Calculated properties

(010)-oriented VSrO3 surface (P2_1/m), thickness t = 7.9 Å by PBEsol+U -> net magnetic moment μ 0.20 μ_B/atom